DFT results

formula	symmetry	theory	transverse speed of sound in a polycrystal [km/s]	elastic Debye temperature [K]
ordered PbS$_{0.5}$Se$_{0.5}$	Fd$\bar{3}$m	PET-OMAD-S (machine-learned potential)	1.742	192.8